Computed values

Calculations on the initial uptake of MoO2Cl2 after the inhibitor acetylacetone (enol) (100 Pa; a full layer wherever it stays) on clean C54 TiSi2(001) versus amorphous HfO2 with 6.7 OH groups per nm² (precursor pressure at the surface 10 Pa) with transition-state theory on rev-vdW-DF2//r2SCAN+rVV10 (no better than guessing on published processes) (remark: this method missed its lab check on sticking probabilities; first steps on ideal surfaces, not a film's selectivity; one patch of a glass that a learned potential made; the limits are for a further step that takes 1 s or no time; the slab has a lower form; this approach missed its lab check on selectivity; uptake on HfO2 is rough; uptake on TiSi2(001) is rough) yield a lower bound on log10 of the TiSi2(001):HfO2 uptake-rate ratio at 250 °C of 6.0 and an upper estimate of the log10 relative uptake rate, TiSi2 (001) versus HfO2, at 250 °C of 9.7.